LiErCl₄ (lithium erbium chloride) (P2/c, monoclinic)
functional: PBEsol, with HSE06's band energies
electron transport lifetime τtr: 4 fs
best-axis electron mobility from a full-matrix-element calculation: 6 cm²/(V s)
absolute value of the Seebeck coefficient S at n = 10¹⁸ cm⁻³ (n-type, same model): 560 μV/K
electron density-of-states effective mass (HSE06): 2.38 m_0
n-type weighted mobility μn(md*/m0)^(3/2): 15 cm²/(V s)

HgBeTe₂ (mercury beryllium telluride) (I4̄2d, tetragonal)
functional: PBEsol, with HSE06's band energies
electron transport lifetime τtr: 58 fs
best-axis electron mobility from a full-matrix-element calculation: 600 cm²/(V s)
absolute value of the Seebeck coefficient S at n = 10¹⁸ cm⁻³ (n-type, same model): 270 μV/K
electron density-of-states effective mass (HSE06): 0.18 m_0
electron mobility perpendicular to the c axis in a tetragonal, trigonal or hexagonal crystal: 600 cm²/(V s)
n-type weighted mobility μn(md*/m0)^(3/2): 41 cm²/(V s)